Computed values

HSE06 gives NaPdF₃ (Pnma) a calculated band gap of 3.8 eV.

r2SCAN predicts that Ti₆RuB₂ (Cmmm) has a volume of 14 Å³/atom.

r2SCAN predicts that La₂MgTcO₆ (P2₁/c) has a largest atomic moment of 1.58 μB and a lead of parallel spins over the best other order of -141 meV per magnetic atom.

G0W0 from HSE06 predicts that Ba₈Bi₄H₂O (I4/mmm) has a least direct gap by G0W0 from HSE06 of 1.45 eV and an excess of the least direct gap over the band gap by G0W0 from HSE06 of 0.00 eV.

PBE gives L21 Ru₂NbGa a formation energy of -0.5 eV/atom.

r2SCAN+U gives MnOsO₄ (P2₁/c) a volume of 11 Å³/atom.

r2SCAN+rVV10 predicts that MoSBr (F-43m) has a density of 5.60 g/cm³, an energy above competing phases of -44 meV/atom and a cohesive energy of 4.45 eV/atom.

r2SCAN+U predicts that Cu2CrF9 (P-3c1) has a calculated least direct gap of 0.81 eV.

r2SCAN predicts that NaMnZnAs₂ (I-4m2) has a volume of 21 Å³/atom.

HSE06+D3 gives TlSbS2 (C2/c) a magnetic moment of 0.0 μB/atom.

r2SCAN+U predicts that Pb2TiTcO6 (Amm2) has a formation energy of -2.1 eV/atom.

PBE gives K₂Be₅C₃N₈ (Pmm2) (compare: mixture) a volume in PBE of 14.18 Å³ per atom and a formation energy in PBE of -0.656 eV per atom.

HSEsol predicts that Cs₂AgCl₄ (Cmmm) has a calculated least direct gap of 0.55 eV, a density of 3.87 g/cm³ and an energy above competing phases of 10 meV/atom.

r2SCAN gives HfTi2Ni9 (R3m) a magnetic moment of 0.0 μB/atom.

HSE06 gives BiAuTe₂ (Pnma) a calculated band gap of 1.0 eV.

a test of r2SCAN's magnetic order (no splitting calculated) predicts that LiGd2RuO6 (P21/c) has a mean altermagnetic splitting in HSE06 of 0.000 eV.

r2SCAN predicts that MnAsO₄ (I4₁md) has a largest atomic moment of 3.32 μB, a magnetisation of 0.78 T, a size of the spin polarisation at Fermi level of 81 % and a lead of parallel spins over the best other order of 44 meV per magnetic atom.

HSE06 predicts that ScP₅ (P2₁/m) has a calculated band gap of 0.8 eV.

r2SCAN gives LiGdCuI₅ (P-1) (remark: the magnetic order is undecided) a largest atomic moment of 7.01 μB, a magnetisation of 0.27 T and a lead of parallel spins over the best other order of 0.0 meV per magnetic atom.

r2SCAN+rVV10 predicts that BaCuSi₂O₆ (P4/mmm) has a largest atomic moment of 0.67 μB, a magnetisation of 0.00 T and a lead of parallel spins over the best other order of -8 meV per magnetic atom.

r2SCAN+rVV10 gives PbB₂O₃F₂ (Pc) a formation energy of -2.6 eV/atom.

HSE06 predicts that K3AgO (Pm-3m) has a calculated least direct gap of 1.49 eV.

r2SCAN+U gives K₃CeF₆ (P2₁/c) a volume of 20 Å³/atom.

r2SCAN predicts that K₃AgO₂ (P4₂/mcm) has a density of 3.55 g/cm³ and a cohesive energy of 2.89 eV/atom. Experimentally, K3AgO2 (P212121) has a density of 3.45 g/cm³ (single crystal).

r2SCAN predicts that Fe₃RhO₆ (Pna2₁) has a largest atomic moment of 3.67 μB, a magnetisation of 0.00 T and a lead of parallel spins over the best other order of -306 meV per magnetic atom.

r2SCAN+U predicts that Na₂MnPdF₆ (P2₁/c) has a formation energy of -2.5 eV/atom.

r2SCAN gives K₂Mg(CO₃)₂ (R-3m) a shear modulus of 28 GPa and a Young's modulus of 73 GPa.

HSE06 predicts that vacancy-ordered double perovskite Rb₂PdI₆ has a calculated least direct gap of 0.41 eV.

r2SCAN gives K₂LiAlF₆ (P4/mmm) a magnetic moment of 0.0 μB/atom.

r2SCAN predicts that K₂MgS₂ (Ibam) has a volume of 28 Å³/atom.

r2SCAN+U gives AlCrSbO₆ (C2/m) a density of 5.46 g/cm³, an energy above competing phases of 25 meV/atom and a states at Fermi level of 0.17 per eV per atom.

r2SCAN predicts that KPtAs (P-6m2) has a volume of 26 Å³/atom.